Pt2 S2 Se1 Te1 [P1] by optB88-vdW (remark: doubtful: it includes the strain energy of another functional's geometry) => energy relative to the composition-weighted average of Pt2Se3Te and Pt2S3Te in their Cm forms 11.21 meV atom⁻¹